First-principles data

Q: What does HSE06+D3 give for a two-dimensional (2D) nanosheet of HfZrTiS6 (#8) (1-layer-thick film)?
A: The mean distance to the nearest neighbour is 2.474 Å, the height between the outermost atoms is 2.936 Å, the lattice constant a is 3.567 Å and the lattice constant b is 18.51 Å.

Q: What does r²SCAN give for a (110)-oriented surface of Sc2FePt (#123) (4.5 Å thick)?
A: The mean distance to the nearest neighbour is 2.407 Å, the distance between the film's outermost nuclei is 2.579 Å and the shortest distance between two atoms is 2.302 Å.

Task: estimate the r²SCAN result for a (11-20)-oriented surface of Ti4SnC2Se (#187) (4.8 Å thick).
Answer: mean distance to the nearest neighbour 2.216 Å, distance between the film's outermost nuclei 4.378 Å and shortest distance between two atoms 2.010 Å

Task: estimate the HSE06 result for the (010) surface of Sc2GaAlN4 (C2/m) (6.1 Å film).
Answer: mean distance to the nearest neighbour 1.948 Å, distance between the film's outermost nuclei 4.735 Å and shortest distance between two atoms 1.883 Å

Q: What does PBEsol give for a (100)-oriented surface of Pt4Ni3Sn (#139) (9.7 Å thick)?
A: The mean distance to the nearest neighbour is 2.582 Å, the distance between the film's outermost nuclei is 8.258 Å and the shortest distance between two atoms is 2.528 Å.

Task: estimate the r²SCAN result for a (110)-oriented surface of VAgAl2 (#123) (7.8 Å thick).
Answer: mean distance to the nearest neighbour 2.676 Å, distance between the film's outermost nuclei 6.053 Å and shortest distance between two atoms 2.572 Å

Task: estimate the r²SCAN result for a (100)-oriented surface of cesium copper tribromide (#139) (11.0 Å thick).
Answer: mean distance to the nearest neighbour 2.627 Å, distance between the film's outermost nuclei 10.67 Å and shortest distance between two atoms 2.302 Å

Q: What does r²SCAN give for the (100) surface of Ni5Zn2As (I4/mmm) (7.2 Å film)?
A: The mean distance to the nearest neighbour is 2.395 Å, the distance between the film's outermost nuclei is 5.691 Å and the shortest distance between two atoms is 2.293 Å.

Q: What does PBEsol give for a slab model of the (110) surface of Mg4In3Ga2 (approximately 8 Å thick, indexed in the ordered unit cell, with Hg on the outermost In sites)?
A: The mean distance to the nearest neighbour is 2.794 Å, the height between the outermost atoms is 6.062 Å and the distance from a replaced site to the nearest atom of the rest of the film is 2.705 Å.

Task: estimate the r²SCAN result for a (100)-oriented surface of RuPt4Pd3 (#139) (9.7 Å thick).
Answer: mean distance to the nearest neighbour 2.698 Å, distance between the film's outermost nuclei 7.857 Å and shortest distance between two atoms 2.644 Å

Task: estimate the PBEsol result for the (10-10) surface of CmCl3 (P63/m) (19.1 Å film).
Answer: mean distance to the nearest neighbour 2.818 Å, distance between the film's outermost nuclei 17.96 Å and shortest distance between two atoms 2.761 Å

Q: What does HSE06+D3 give for a two-dimensional (2D) nanosheet of WMoSSe3 (#11) (4-layer stack)?
A: The mean distance to the nearest neighbour is 2.446 Å, the height between the outermost atoms is 22.82 Å and the mean spacing of the layers is 6.498 Å.

Task: estimate the HSE06 result for the (11-20) surface of HgGa4Sb4Te (R3m) (4.4 Å film).
Answer: mean distance to the nearest neighbour 2.617 Å, distance between the film's outermost nuclei 2.825 Å and shortest distance between two atoms 2.593 Å

Q: What does HSE06+D3 give for a sheet of Al2Se5 (C2/m) (4 layers)?
A: The mean distance to the nearest neighbour is 2.404 Å, the height between the outermost atoms is 22.77 Å and the mean spacing of the layers is 6.431 Å.

Q: What does HSE06 give for a (11-20)-oriented surface of NaAcPo2 (#166) (9.6 Å thick)?
A: The mean distance to the nearest neighbour is 3.238 Å, the distance between the film's outermost nuclei is 7.579 Å and the shortest distance between two atoms is 3.195 Å.

Q: What does PBEsol give for a (10-10)-oriented surface of Y2ScGa6 (#191) (6.3 Å thick)?
A: The mean distance to the nearest neighbour is 2.686 Å, the distance between the film's outermost nuclei is 4.593 Å and the shortest distance between two atoms is 2.493 Å.

Task: estimate the r²SCAN result for the (100) surface of AgCu9 (Cmmm) (7.3 Å film).
Answer: mean distance to the nearest neighbour 2.486 Å, distance between the film's outermost nuclei 6.002 Å and shortest distance between two atoms 2.443 Å

Q: What does r²SCAN give for a (101)-oriented surface of Ti3Sb (#140) (7.0 Å thick)?
A: The mean distance to the nearest neighbour is 2.699 Å, the distance between the film's outermost nuclei is 5.668 Å and the shortest distance between two atoms is 2.596 Å.

Q: What does HSE06 give for a (100)-oriented surface of Rb2CaCl2I2 (#139) (13.3 Å thick)?
A: The mean distance to the nearest neighbour is 3.066 Å, the distance between the film's outermost nuclei is 10.86 Å and the shortest distance between two atoms is 2.656 Å.

Task: estimate the r²SCAN result for a (11-20)-oriented surface of LuCuZnAs2 (#156) (4.0 Å thick).
Answer: mean distance to the nearest neighbour 2.479 Å, distance between the film's outermost nuclei 2.508 Å and shortest distance between two atoms 2.418 Å

Task: estimate the PBEsol result for a (100)-oriented surface of ErAgTe2 (#113) (3.5 Å thick).
Answer: mean distance to the nearest neighbour 2.709 Å, distance between the film's outermost nuclei 2.865 Å and shortest distance between two atoms 2.594 Å

Task: estimate the r²SCAN result for a (100)-oriented surface of In2Te (#63) (6.5 Å thick).
Answer: mean distance to the nearest neighbour 2.976 Å, distance between the film's outermost nuclei 4.489 Å and shortest distance between two atoms 2.903 Å

Task: estimate the r²SCAN result for a (110)-oriented surface of Au4Ag3Al (#123) (4.2 Å thick).
Answer: mean distance to the nearest neighbour 2.748 Å, distance between the film's outermost nuclei 2.407 Å and shortest distance between two atoms 2.600 Å

Q: What does HSE06 give for a (11-20)-oriented surface of Li3AcBi2 (#164) (7.1 Å thick)?
A: The mean distance to the nearest neighbour is 2.899 Å, the distance between the film's outermost nuclei is 4.959 Å and the shortest distance between two atoms is 2.765 Å.

Q: What does r²SCAN give for the (010) surface of La2PtCuGe4 (Amm2) (6.5 Å film)?
A: The mean distance to the nearest neighbour is 2.604 Å, the distance between the film's outermost nuclei is 4.821 Å and the shortest distance between two atoms is 2.395 Å.

Task: estimate the r²SCAN result for the (100) surface of ScZr2Ni2 (P4/mbm) (7.3 Å film).
Answer: mean distance to the nearest neighbour 2.533 Å, distance between the film's outermost nuclei 5.543 Å and shortest distance between two atoms 2.444 Å

Task: estimate the r²SCAN result for a (001)-oriented surface of MgIn2 (#15) (20.6 Å thick).
Answer: mean distance to the nearest neighbour 3.165 Å, distance between the film's outermost nuclei 18.51 Å and shortest distance between two atoms 3.119 Å

Task: estimate the r²SCAN result for a (100)-oriented surface of Ag2S3 (#43) (12.0 Å thick).
Answer: mean distance to the nearest neighbour 2.221 Å, distance between the film's outermost nuclei 11.62 Å and shortest distance between two atoms 2.034 Å

Task: estimate the r²SCAN result for a (110)-oriented surface of Ca2PtPd (#225) (4.9 Å thick).
Answer: mean distance to the nearest neighbour 2.845 Å, distance between the film's outermost nuclei 2.761 Å and shortest distance between two atoms 2.845 Å

Task: estimate the PBEsol result for the (010) surface of La2PtSi2 (C2/m) (6.4 Å film).
Answer: mean distance to the nearest neighbour 2.617 Å, distance between the film's outermost nuclei 4.339 Å and shortest distance between two atoms 2.316 Å

Q: What does PBEsol give for a (10-10)-oriented surface of MnFe (#164) (4.2 Å thick) (remark: doubtful)?
A: The mean distance to the nearest neighbour is 2.363 Å, the distance between the film's outermost nuclei is 2.688 Å and the shortest distance between two atoms is 2.361 Å.

Task: estimate the PBEsol result for a slab model of the (101) surface of Pt3Ga (approx. thickness 9 Å, Ni instead of the outermost Pt).
Answer: mean distance to the nearest neighbour 2.554 Å, height between the outermost atoms 6.615 Å and distance from a replaced site to the nearest atom of the rest of the film 2.546 Å